According to DFT-HSE06, the Ti–H complex (Ti_Hf–H_i) in ferroelectric orthorhombic hafnia (q = -2, S = 1/2, approximately C1 symmetry) (remark: the electron may be partly the host's own) has a net spin magnetization summed over all H sites of 0.01 electrons, a net spin magnetization summed over all Hf sites of 0.01 electrons, a net spin magnetization summed over all O sites of 0.06 electrons and a net spin magnetization summed over all Ti sites of 0.92 electrons.

At the TASK level, N_O point defect close to the interface of amorphous HfO2 on amorphous InGa3Zn2O8 (site with 2 Ga and 1 Hf neighbors in amorphous InGa3Zn2O8, 1.5 Å away from interface 1) (remark: one site in one model; includes a wider rearrangement of the stack; not converged with the cell's size; the same calculation in HSE06 missed its lab check) shows a trap energy ET − EV for the +1/-1 transition, with respect to the a-InGa3Zn2O8 valence band of 1.63 eV.